DFT results

ZnTiO₃ (zinc metatitanate) in I4/mcm
functional: WC
electron effective mass: 0.30 m_e

CsK₂Au₃Sb₂ in R-3m
functional: r2SCAN
electron effective mass: 0.26 m_e